Simulation summary

crystal; symmetry; functional; hole mass (along b) [m_e]; hole mass (along c) [m_e]
LaCeN2I; P21/m; r²SCAN+rVV10; 0.86; 2.6